Calculated properties

Crystal & Space group & Theory & Bulk modulus [GPa] \\
\hline
CaAg2O4 & I41/a & r2SCAN+rVV10 & 117 \\